Simulation summary

1. NbVS2Se2, nanosheet: PBE (remark: doubtful: the cell and its end members may not have kept one structure) mixing enthalpy ΔH_mix with respect to VSSe and NbSSe in the same 2D structure 3.901 meV per atom
2. Nb3VS4Se4, nanosheet: MACE-MPA-0 (machine-learned potential) (remark: doubtful: the cell and its end members may not have kept one structure) mixing enthalpy ΔH_mix with respect to VSSe and NbSSe in the same 2D structure 13.07 meV per atom